DFT results

Crystal  Symmetry  Case  Theory  Remark  Result  experimental value
La2HfRh4Ge3  P-4m2  +2% biaxial strain in the (100) plane  DFT-r2SCAN  -  volume 19.5 Å³ per atom  -
C₂₆H₈Br₂F₁₄N₂O₄  P1̄  at 2 gigapascals  r2SCAN+rVV10  -  mean electron effective mass 2.14 electron masses  -
MgHfTe₂  P6₃/mmc  -  optB88-vdW  -  density of states within about 0.2 eV of the Fermi level 0.043 states/eV per atom  -
Zr₃Ir₂PdGaAl₂  Amm2  fixed Ti₃Ir₂PdGaAl₂ cell  DFT-PBEsol  -  density of states within about 0.2 eV of the Fermi level 0.442 states/eV per atom  -
C₁₂H₈AgN₅O₃  C2  -  r2SCAN+rVV10  -  mean electron effective mass 2.37 electron masses  -
Li₂IrBr₂Cl₄  P1̄  ε_biax = +1% in the (001) plane  r2SCAN+D3(BJ)  -  lattice constant a 6.259 Å; lattice constant b 6.346 Å; lattice constant c 6.677 Å; density 4.306 g/cm³; mean distance to the nearest neighbour 2.398 Å; shortest distance from Br to its first shell of neighbours 2.458 Å  -
Zr2CdAl  P4/mmm  -  SOGGA  -  lowest optical phonon at the zone centre (negative if imaginary) 101.0 cm⁻¹  -
CaIrO3-type MgGeO₃  -  +2% biaxial strain in (100), no Poisson relaxation  DFT-r2SCAN  -  onset of strong absorption (10 per μm) 4.956 eV; reflectance at 589 nm 10.23 %; refractive index at 589 nm 1.941; extinction coefficient at 589 nm 0.000; refractive index at 193 nm 2.183; extinction coefficient at 193 nm 0.364  unstrained MgGeO3 (phase not stated): refractive index = 1.741 (at 589 nm, least principal value)
CsVCl₃  P6₃/mmc  -  DFT-HSE06  doubtful: the run may have ended in a false, metastable or unconverged electronic or spin state  net magnetic moment 0.50 μB per atom  -
Ca6In2O  Fm-3m  +2% biaxial strain in the (110) plane, other dimensions held  r2SCAN+D3(BJ)-ATM  -  density of states within about 0.2 eV of the Fermi level 0.999 states/eV per atom; energy relative to the unstrained cell 6.072 meV/atom; mean in-plane stress, positive in tension 1.750 GPa  -
SnAsS₃  R3̄  fixed SnPS₃ cell  r2SCAN+rVV10  -  mean electron effective mass 0.43 electron masses  -
ZrNbSnS₆  P3m1  -  DFT-HSE06  -  computed band gap 0.00 eV  -
C2H8FN4O4P  Cc  -0.8% uniaxial strain along [001]  DD-r2SCANH  -  computed band gap 9.30 eV  -
Fe₂PtMnNi₄  P4/mmm  -  MACE-MPA-0 (machine-learned potential)  -  volume 12.1 Å³ per atom  -
ordered LaAs₀.₈P₀.₂  R3̄m  -  MS0  doubtful: it includes the strain energy of another functional's geometry  formation energy -1.67 eV per atom  -
CoAu3In4  P-3m1  -  DFT (LDA)  -  lowest optical phonon at the zone centre (negative if imaginary) 59.56 cm⁻¹  -